First-principles data

When a (100) thin film of YRh2B2C (~8 Å thick, outermost Rh replaced by Pd) is calculated with DFT (PBEsol), the ⟨dNN⟩ is 1.865 Å, the thickness d from the bottommost to the topmost atom is 5.748 Å and the nearest-neighbour separation between a substitutional atom and the host film is 2.173 Å.
When the (11-20) facet of RbGdO2 in R-3m (3.5 Å thick film) is calculated with HSE06 hybrid DFT, the maximum spin magnetic moment on a single atom is 6.873 Bohr magnetons.
When TiVMoPt in F-43m is calculated with r2SCAN meta-GGA, the atomic volume is 14.8 A^3/atom.
When a neutral Ge vacancy in W3MoGe2Si6 in C2/m (36-atom cell) is calculated with PBEsol+DMFT, the max. long-lived d moment (PM state) is 0.085 Bohr magnetons and the maximum short-time (τ = 0) d-shell moment is 1.684 Bohr magnetons.